Calculated properties

an extra Cl atom in amorphous Ir45Ta55, mean over cells, without zero-point energy / PBEsol on rescaled r²SCAN geometries (remark: not checked against measurements; the glass itself settled at a site, which makes this unsure; a most stable site has a host atom moved to another place, and a lower one may have been missed; a site's energy may be too low, if the glass itself settled; a learned potential made the glass) / E_sol (most stable site, per atom, vs. Cl2 gas): 0.56 eV
bare β-Si3N4 (10-10) surface, C atom (bonded to H and 2 C; one of 5 alike) of intact adsorbed aniline, surface concentration Γ = 0.76 nm⁻² / r²SCAN+rVV10 (remark: at best metastable, as a reacted form is lower; a bond of the surface opens) / bond length d(C-H): 1.09 Å / shortest C–C bond: 1.38 Å / longest C–C bond length: 1.39 Å / vertical position with respect to the top non-H surface atom prior to adsorption: 2.5 Å
alpha-quartz SiO2, F dopant on an O site adjacent to a S dopant on an O site, charge 0, spin 1/2, about C1 symmetry, nucleus: O with 2 Si at 1.62 to 1.64 Å, 1.64 Å from the atom with the most spin / HSE06 (remark: this charge is never the stable one) / ¹⁷O principal hyperfine coupling constant (smallest in magnitude): -24.4 MHz / intermediate-magnitude principal value of the ¹⁷O hyperfine tensor: -25.4 MHz / principal component of A(¹⁷O) with the largest absolute value: -56.8 MHz / core-polarization contribution to the ¹⁷O isotropic hyperfine coupling constant: 7.97 MHz
ZrCl4* + AlI3* → AlClI3* + ZrCl3* on the Al-terminated (110) surface of D0₂₃ ZrAl3 / optB88-vdW//rev-vdW-DF2 (remark: the same calculation in rev-vdW-DF2 missed its lab check; a lower path, on which other bonds change too, may exist; a much lower path may exist; further bonds break past the saddle) / reaction barrier referenced to the separately adsorbed reactants: 2.12 eV
wurtzite AlN (space group P63mc), Zn on Al's site next to a vacancy of N, charge -2, atom: Zn with 3 N at 2.07 to 2.20 Å and 1 Al at 2.62 Å, part of the defect / PBEsol ΔSCF on r²SCAN geometries (remark: such values missed their lab check, which had only other elements) / Zn 2p binding energy minus that of zinc substituting for aluminum in charge state -1: -0.51 eV
rutile GeO2, clean (110) surface, ordered monolayer of the thiol C4H10S (R-SH → RS* + H*, R = butyl, H* on a surface anion), 4.2 molecules/nm², 3 per cell / r²SCAN+rVV10 on rev-vdW-DF2 geometries (remark: this kind of calculation missed its lab check; sensitive to the slab's thickness; such changes were mostly too negative; not every molecule is bonded to the surface; protons moved, so the layer isn't quite the equation's product) / surface-dipole contribution to the work function change on coating (vacuum-level step, no band bending): -1.63 eV
V_Ga near the interface of SiO2 on the polar faces of GaN, 3.9 Å into GaN from interface 2, N-polarity (000-1) face of GaN touching SiO2, 4 bonds to N / HISS (remark: one site in one model; the defect moves or rebonds away from this site; not converged with the cell's size; an unsure charge correction; the same calculation in HSE06 missed its lab check) / thermodynamic charge transition level ε(+4/+3) referenced to the GaN valence band maximum: 0.52 eV / thermodynamic charge transition level ε(+3/0) referenced to the GaN valence band maximum: 1.34 eV
a bilayer of GaSe-type GaInS2 (S-In-Ga-S from the bottom) on GaSe in AbbA AbbA stacking, sites lettered from the bottom, anions in capitals, strained to a common lattice / rev-vdW-DF2 (remark: not checked against measurements; sensitive to the choice of valence shells) / total energy relative to the AbbA BccB-stacked bilayer: 68.27 meV per unit cell / vertical distance between the nearest atomic planes of adjacent layers: 3.747 Å
near-interface Si dangling bond (3 × N back bonds) with CH3 added, Si3N4 on polar GaN faces, 1.0 Å deep in a-Si3N4 on N-face GaN (000-1), interface 2 / r2SCAN (remark: one site in one model; shallow levels aren't counted; a lower structure may be missing) / sole stable charge state within the GaN band gap: 0.00 e
isolated slab with 5 metal-atom layers built from bulk Fm-3m HfO2 in the (111) orientation, surface loading of 1 HF for every 44 Å² of each face / r²SCAN+rVV10 (remark: not checked against measurements; the film left that phase as it relaxed, and what it became depends on the search) / excess stress per surface in the direction of the 7.13 Å cell edge (positive values tensile): 2.86 N/m / excess stress per surface transverse to the 7.13 Å cell edge (positive values tensile): 1.37 N/m / unsigned excess shear stress τ per film face along the cell's 7.13 Å side: 0.39 N/m
H transfer from adsorbed SiHCl3 to the Ni/Si-terminated NiSi(010) surface (unit cell with b < a < c) to give SiCl3* and H* / harmonic transition-state theory on optB88-vdW//rev-vdW-DF2 (remark: the same calculation in rev-vdW-DF2 missed its lab check on barriers) / log10(kf/s⁻¹) at 200 °C: 12.5 / log10(kf/s⁻¹) at 300 °C: 12.5 / log10(kf/s⁻¹) at 400 °C: 12.5 / log10 kb (s⁻¹ per site, unit coverages) at 300 °C: 7.1 / log10 of the reactive sticking probability at 300 °C: 0.0
V2AlC (space group P63/mmc), Ga migration by the vacancy mechanism, on Al's site, paired with a vacancy of Al / r2SCAN (remark: this method missed its lab check) / Ea for diffusion at constant cv: 0.76 eV
amorphous ternary oxide containing indium and gallium in a mole ratio of 1 to 5, O atom (bonded to 1 In and 2 Ga; to 2 In and 1 Ga without the defect; 2.33 Å from the defect) at interstitial H (charge -1; as a hydroxyl; nearest metals Ga at 2.2 Å, In at 2.6 Å, Ga at 2.8 Å, Ga at 2.8 Å and Ga at 3.1 Å) / r2SCAN (remark: not checked against measurements; a learned potential made the glass; metals trap two of the electrons, and in HSE06 such forms are almost never as stable as charge +1; includes a lasting rearrangement of the glass; without the cell's charged background, about 0.2 eV higher per unit of positive charge; with the core hole its sign may differ) / initial-state oxygen 1s core-electron binding energy minus its mean value in the film without defects: -0.27 eV / initial-state O 1s core-level binding energy shift relative to the same atom in the defect-free structure: 0.32 eV
alpha-Al2O3 (space group R-3c, #167), Mg dopant on an Al site adjacent to an Y dopant on an Al site, lowest-energy structure taken separately for each charge / HSE06 (remark: the supercell may bias an open shell's anisotropy; not checked against measurements) / slope of the defect formation energy versus biaxial strain in the (001) plane (tensile positive) for charge state 0: -508 meV/% / rate of change of the formation energy with uniaxial-stress tensile strain along [100], q = 0, lowest value over orientations: -216 meV/% / strain derivative of the defect formation energy for uniaxial stress along [100] (tensile strain positive), charge state 0, maximum over defect orientations: -150 meV/%
CdTe (F-43m) at a substitutional Cl doping level of 4.5×10²⁰ cm⁻³ (Te-site dopant fraction x = 3.12%), periodic doping with neutral atoms, cell held at the pristine r2SCAN+rVV10 size and shape / r2SCAN (remark: not checked against measurements; rough, as the carriers share unlike valleys) / mean stress-free linear lattice strain: 0.045 % / linear lattice strain per unit dopant concentration: 1.01 Å³ / calculated bandgap shift caused solely by the dopants' lattice strain: -0.004 eV
SrTiO3 glass, reaction Sr-O + NH3 → Sr-NH2 + H-O of one molecule with one Sr-O bond, at one 2.79 Å bond picked as typical, with the attacked Sr bonded to 8 O, and the leaving O to 3 Ti and 2 Sr at angles of 75°, 83°, 88° and 161° to the bond / r²SCAN on r²SCAN+rVV10 geometries (remark: not checked against measurements; a learned potential made the glass; other bonds change too; the search is unsure in glasses with a metal) / energy of the molecular precursor state relative to the gas-phase molecule plus the empty glass: 1.39 eV
short-circuited Au(001)/PbTiO3(001)/Au(001) capacitor with a tetragonal P4mm film, 17 cation layers with PbO termination, fcc Au coherently strained to the film in-plane, ideal abrupt interfaces, single domain, plane 1 at the tail-end interface of P / r²SCAN+rVV10 (remark: not checked against measurements; the electrode is strained by up to 5.7%) / out-of-plane polar cation–anion displacement in cation layer 13: 0.31 Å / out-of-plane polar cation–anion displacement in cation layer 14: 0.25 Å / out-of-plane polar cation–anion displacement in cation layer 15: 0.31 Å / out-of-plane polar cation–anion displacement in cation layer 16: 0.24 Å / out-of-plane polar cation–anion displacement in cation layer 17: 0.33 Å
zinc-blende CdTe (space group F-43m), As on Te's site next to P on Te's site, charge +1, Cs symmetry, local vibrational mode: the 4th highest of 4, mostly of atoms other than the defect's P / r2SCAN / ν_harm: 189 cm-1
isolated Cu adatom at the B-type step (triangular microfacet) on Ag(111) / transition-state theory on RPBE with r²SCAN+rVV10's prefactor (remark: the same calculation in r2SCAN+rVV10 missed its lab check on barriers) / hop frequency per pathway for crossing the descending step at 25 °C: 1e+07 s⁻¹ / hop frequency per pathway for crossing the descending step at 100 °C: 1.2e+08 s⁻¹ / hop frequency per pathway for crossing the descending step at 250 °C: 2e+09 s⁻¹ / hop frequency per pathway for crossing the descending step at 400 °C: 9.6e+09 s⁻¹
freestanding ZrO2 membrane with (110) faces and 6 cation layers, derived from the tetragonal P42/nmc polymorph, orientation given for a 3.6 × 3.6 × 5.2 Å bulk cell, top and bottom each with 1 × (O exchanged for 2 F) per 26 Å² / LDA on r²SCAN+rVV10 geometries (remark: not checked against measurements; the bare film is only metastable; it may have no barrier to the lower form; only metastable) / energy of the exchange reaction between the bare film and HF, evolving H2O, per O replaced by 2 F (negative if exothermic): -2.866 eV
missing O atom near the interface of amorphous HfO2 with amorphous SiO2, within non-crystalline SiO2, 1.5 Å from interface no. 1 / r2SCAN (remark: one site in one model; a metastable level in HSE06; the same calculation in HSE06 missed its lab check) / defect level (+2/+1) above EV of a-HfO2: 3.06 eV / defect level (+1/0) above EV of a-HfO2: 2.23 eV
gaseous Ru(C20H28) (C20H28 has SMILES CC(C)(C)C([c-]1cccc1)C([c-]1cccc1)C(C)(C)C), from the crystal with space group Pbca, 8 formula units per primitive cell / rev-vdW-DF2 / total dipole moment μ_tot: 1.27 D / mean Ru–C bond distance: 2.171 Å
CoSi2 (space group Fm-3m, #225), (111) cleavage through a layer of substitutional Sn on Si sites, fluorite prototype, 2.05 Sn/nm² or 1 per 4 primitive cells in the plane, uncharged cell, cleavage between planes with d = 1.53 Å, Si outermost on both fracture surfaces / r2SCAN (remark: not checked against measurements) / change in unrelaxed cleavage energy per Sn atom with respect to the pristine crystal: -1.27 eV / ideal cleavage strength (rigid separation): 26.6 GPa / relative change in maximum cleavage stress compared with the pristine crystal: -13.4 %
Y-doped rocksalt AlN with 16.7% of the cation sites substituted, fully relaxed, single Al40Y8N48 SQS / PBEsol (remark: the same calculation in r2SCAN+rVV10 missed its lab check) / energy above the wurtzite phase: 313.7 meV per formula unit